Calculated properties

Calculations on TiMo2S4 in No. 12 with GGA-PBEsol yield a density of states within about 0.2 eV of the Fermi level of 0.655 states/eV per atom.
With r2SCAN+D3(BJ)-ATM+SOC, we obtain for a sheet of TaSnS2Se2 in Pm (1 layer) a density of states within about 0.2 eV of the Fermi level of 0.409 states/eV per atom.
Calculations on a PtTe2(11-20) slab in No. 164 (film 10.1 angstroms in thickness) with LDA yield a density of states within about 0.2 eV of the Fermi level of 0.426 states/eV per atom.
With LDA, we obtain for a two-dimensional structure of NbSe2 in No. 194 (3L) a density of states within about 0.2 eV of the Fermi level of 0.868 states/eV per atom.
Calculations on a Sr2N(11-20) slab in No. 166 (film 5.7 angstroms in thickness) with LDA yield a density of states within about 0.2 eV of the Fermi level of 0.618 states/eV per atom.
Calculations on Pd2GeSi in No. 31 with GGA-PBE yield a density of states within about 0.2 eV of the Fermi level of 0.269 states/eV per atom.
With LDA (VWN), we obtain for a FeB-type HfSi(010) slab (film 7.5 angstroms in thickness) a density of states within about 0.2 eV of the Fermi level of 0.500 states/eV per atom.
With GGA-PBEsol, we obtain for the (001) surface of Ti2CrN3 in Immm (4.4 Å film) a density of states within about 0.2 eV of the Fermi level of 0.690 states/eV per atom, a spin polarisation near the Fermi level of 35.67 % and a largest spin moment on one atom of 1.969 μB.